Simulation summary

La6Ru2Ga (C2/m) / r2SCAN meta-GGA / small-sphere absorption in water over the 400–700 nm range: 14 μm²/μm³ / small-sphere absorption in water over the 700–1350 nm range: 4.9 μm²/μm³
C6H7NO2S (Pc) / r2SCAN+rVV10 / ⟨V_Bader⟩(C): 11.2 Å³ / ⟨V_Bader⟩(H): 5.3 Å³ / ⟨V_Bader⟩(O): 17.3 Å³ / ⟨V_Bader⟩(N): 16.8 Å³ / ⟨V_Bader⟩(S): 5.6 Å³
YPTeS3 (P-1) / r2SCAN+rVV10 / in-plane conduction-band effective mass: 0.69 m0 / electron DOS effective mass: 1.4 m0 / conduction-band effective DOS at 300 K: 4e+19 cm⁻³ / spacing of the two lowest CBs: 0.53 eV / hole effective mass m_p*: 2.5 m0 / m_h* (∥ layers): 2.6 m0
NaAg4F5 (I4/m) / r2SCAN meta-GGA / principal EFG component V_zz at the Na site: 0.71 ×10²¹ V/m² / sodium electric field gradient (EFG) asymmetry parameter: 0.00 / unsigned quadrupole coupling constant (QCC) of Na: 1.78 MHz / highest Na NQR frequency: 0.888 MHz / principal EFG component V_zz at the Ag site: -5.50 ×10²¹ V/m² / silver electric field gradient (EFG) asymmetry parameter: 0.39